compound, space group, theory, ΔHf [eV/atom]
Al2NbTi5C4, P-3m1, vdW-DF2, -0.78